Computed values

complex of Pt(CH3)2(CO)2 with atomic hydrogen that precedes the gas-phase abstraction yielding Pt(CH2)(CH3)(CO)2 and H2, calculated as a doublet
functional: ωB97X-D3(BJ)
length of the C–H bond that is cleaved in the reaction: 1.10 angstrom
C–H Mayer BO (bond cleaved in the reaction): 0.96
hydrogen–hydrogen distance for the bond formed by the reaction: 3.24 angstrom
bond order (Mayer) of the H-H bond created by the reaction: 0.00